Calculated properties

formula & symmetry & system & functional & remark & result \\
\hline
acid–base equilibrium [Cd(C2H3N3)(H2O)5]²⁺ ⇌ H⁺ + [Cd(C2H2N3)(H2O)5]⁺ in aqueous medium & - & ligand, in any protonation state: 1,2,4-triazole & DLPNO-CCSD(T)/CBS//B3LYP-D4 plus ωB97M-V/SMD solvation with no outer waters and a literature proton hydration energy & the same calculation in ωB97M-V/SMD missed its lab check; the method's mean absolute error on like measurements is 4.4 log units & pKa at 25 °C 7.2 \\
the (43-73) twin boundary in WC-type TaN & - & - & DFT-PBEsol & not checked against measurements & work of separation 4.44 J/m² \\
gaseous GeF(dmamp)⁺ & - & doublet, cation of: (1-dimethylamino-2-methyl-2-propoxo)fluorogermanium & ωB97X-D3(BJ) & - & Ge-F distance 1.719 Å; Ge-O distance 1.753 Å; Ge-N distance 2.027 Å; F-Ge-N angle 104 degrees; F-Ge-O angle 111 degrees; N-Ge-O angle 92 degrees \\
In2O3 (Ia-3) with W on 6.25% of the In sites (1.9×10²¹ cm⁻³) & - & periodic array of neutral dopants, site beside 6 O, at the undoped r2SCAN lattice, site symmetry 2, no spin-orbit coupling & LAK on r²SCAN geometries & not checked against measurements; another form is close in energy, and other methods may prefer it & magnetic moment per dopant 1.97 μB; magnetic moment on W 1.52 μB; magnetic moment on W's neighbors 0.04 μB \\
reaction of [Ni(H2O)6]²⁺ with C6H15NO3 in water to give [Ni(C6H15NO3)(H2O)2]²⁺ and 4 H2O & - & ligand, in any protonation state: triethanolamine & PBE0-D3(BJ)/SMD//B3LYP-D4 with 12 explicit outer waters & the same calculation in ωB97M-V/SMD missed its lab check; the method's mean absolute error on like measurements is 2.2 log units & log10 of the binding constant at 25 °C 11.0 \\
AlH(acac) surface species on the (111) facet of Cu & - & acac: acetylacetonate & rev-vdW-DF2 & - & net Bader charge on the adsorbate 0.59 e; work function change on adsorption (one adsorbate per 0.9 nm²) -1.31 eV; highest harmonic wavenumber of the adsorbate 3118 cm-1 \\
TiB2 & P6/mmm, no. 191 & Ti diffusion via vacancies, native-atom diffusion, not impurity diffusion & DFT-r2SCAN & not checked against measurements; activation energies built on it missed their lab check & migration barrier (within the (001) plane) 6.08 eV; upper bound on the migration barrier (in all three dimensions) 8.68 eV \\
O at a Σ = 5 (001) twist boundary in fcc Ir & - & 0.74 nm² per solute atom & RPBE & only its sign in r2SCAN was checked against measurements & Rice-Wang change in the work of separation per solute atom (negative if embrittling) (solute at its most stable site on either fracture surface) -2.57 eV \\
bare (0001) face of ruthenium & - & reaction [C5H6O2]H* + Ru(EtCp)(dmpd) → [C5H6O2]Ru(EtCp)* + Hdmpd (Ru(EtCp)(dmpd) = (2,4-dimethylpentadienyl)(ethylcyclopentadienyl)ruthenium) at a full inhibitor layer of acetylacetone (enol) (bound by Hacac → C5H7O2* + ½ H2; 2.5 per nm²), supercell area 1.57 nm², p_gas = 10 Pa & transition-state theory on r²SCAN+rVV10 & not checked against measurements; from a constrained structure, not a true saddle; the top may be a constrained point on the way into the layer; with estimated vibrations & log10 of the prefactor of the reaction from the adsorbed state in s⁻¹ (250 °C) 14.0; log10 of the rate constant of the reaction from the adsorbed state in s⁻¹ (250 °C) -5.3 \\
amorphous phase of In-Ga-Zn-O with 2:2:1 cation stoichiometry & - & O atom (bonded to 3 In; 2.62 Å from the defect) at interstitial H (charge -1; as H on metal; nearest metals In at 1.8 Å, In at 1.9 Å, Ga at 2.7 Å, Ga at 3.2 Å and In at 3.4 Å) & DFT-r2SCAN & such values missed their lab check; a learned potential made the glass; usually not the lowest form at this charge & quadrupole coupling C_Q of ¹⁷O 5.21 MHz; field-gradient asymmetry η 0.19 \\
amorphous phase of In-Ga-Zn-O with 1:1:4 cation stoichiometry & - & O atom (bonded to 4 Zn at 1.94 to 2.08 Å), no defects, quench #3 & r²SCAN with semicore states & such values missed their lab check; a learned potential made the glass & quadrupole coupling C_Q of ¹⁷O 3.78 MHz \\
Ga2O3 in the amorphous phase & - & Ga atom (bonded to 4 O; 3.76 Å from the defect) at an O vacancy (charge 0; the missing O was bonded to 3 Ga; nearest metals Ga at 1.5 Å, Ga at 1.6 Å, Ga at 2.2 Å, Ga at 3.4 Å and Ga at 3.5 Å) & DFT-r2SCAN & such values missed their lab check; a learned potential made the glass & quadrupole coupling C_Q of ⁷¹Ga 9.5 MHz; field-gradient asymmetry η 0.73 \\